DFT results

4H-SiC in P63mc, C on Si's site next to Mg on Si's site, 4H polytype, charge -1, spin 1/2, on the quasi-cubic site of Si and the quasi-cubic site of Si, about C1 symmetry, nucleus: C with 1 C at 1.67 Å and 3 Si at 1.92 to 1.94 Å, 2.5 Å from the atom with the most spin
functional: HSE06
¹³C Fermi contact term a: 38.6 MHz
b(¹³C) (where A∥ = a + 2b): 7.78 MHz
atomic spin population (Voronoi partitioning): 0.068 electrons
site-projected net spin of s character (PAW sphere): 0.007 electrons
Np↑ − Np↓ in the atom's PAW sphere: 0.041 electrons

cubic carbon in Fd-3m, no. 227, S at a substitutional site, charge +1, spin 1/2, about C3v symmetry, nucleus: C with 4 C at 1.53 to 1.56 Å, 2.45 Å from the atom with the most spin, mean of 3 alike
functional: r2SCAN on HSE06 geometries
remark: in a test radical the isotropic part was over 25% off the all-electron value
¹³C Fermi contact term a: 41.4 MHz
b(¹³C) (where A∥ = a + 2b): 1.04 MHz